DFT results

According to r²SCAN, a free-standing 2.04 nm diameter [100] nanowire of WSi2 [I4/mmm] (78 atoms per repeat, as W26Si52, 300 K, current along the wire) (remark: not checked against measurements; magnetic here, unlike the bulk, perhaps spuriously; functionals differ widely on its moments; its moments gain little, and may vanish with more k-points) has a ballistic conductance at E − EF = -0.2 eV of 13.8 G₀, a ballistic conductance at E − EF = -0.1 eV of 14.2 G₀, a ballistic conductance at E − EF = +0.1 eV of 13.0 G₀ and a ballistic conductance at E − EF = +0.2 eV of 10.9 G₀.
At the PBEsol + non-self-consistent spin-orbit coupling on rescaled r²SCAN geometries level, a freestanding nanowire (growth direction [100], diameter 0.56 nm) of AlMo₃ [#223] (wire stoichiometry Al₂Mo₆, 8 atoms in the 1D unit cell, temperature 300 K, axial current flow) (remark: not checked against measurements) shows a ballistic conductance at E − EF = -0.2 eV of 4.80 G₀, a ballistic conductance at E − EF = -0.1 eV of 5.43 G₀, a ballistic conductance at E − EF = +0.1 eV of 4.23 G₀ and a ballistic conductance at E − EF = +0.2 eV of 5.51 G₀.